Computed values

crystal  space group  theory  result
Sr2MnPt4Sn3  P-4m2  r²SCAN  Mn quadrupolar coupling magnitude 28.5 MHz; max. NQR freq. (Mn) 8.56 MHz
InCa3As2N  Immm  r²SCAN  As quadrupolar coupling magnitude 81.7 MHz; max. NQR freq. (As) 46.7 MHz; Vzz at the N nucleus 8.71 ×10²¹ V/m²; quadrupole asymmetry parameter for nitrogen 0.47; N quadrupolar coupling magnitude 4.30 MHz; max. NQR freq. (N) 3.73 MHz
KHAs2O6  P21/c  r²SCAN  H quadrupolar coupling magnitude 0.210 MHz; max. NQR freq. (H) 0.164 MHz
HfTiCo2Cu2Al2  P-4m2  r²SCAN  Ti quadrupolar coupling magnitude 3.72 MHz; max. NQR freq. (Ti) 0.796 MHz; Vzz at the Co nucleus -0.82 ×10²¹ V/m²; quadrupole asymmetry parameter for cobalt 0.22; Co quadrupolar coupling magnitude 8.30 MHz; max. NQR freq. (Co) 1.77 MHz
CeSrAs2  P63/mmc  r²SCAN+rVV10  As quadrupolar coupling magnitude 21.0 MHz; max. NQR freq. (As) 10.5 MHz
ordered Na2AuSb0.5As0.5  Amm2  r²SCAN  As quadrupolar coupling magnitude 70.9 MHz; max. NQR freq. (As) 35.5 MHz
MgIn2Al  P4mm  r²SCAN  Al quadrupolar coupling magnitude 1.38 MHz; max. NQR freq. (Al) 0.413 MHz
Sr6Sb2N  P21/c  r²SCAN+rVV10  N quadrupolar coupling magnitude 0.074 MHz; max. NQR freq. (N) 0.059 MHz